Calculated properties

formula & case & functional & calculated energy band gap [eV] \\
\hline
AgP2BiSe6 & sheet, +3% biaxial strain in its plane & HSE06@PBE & 2.20 \\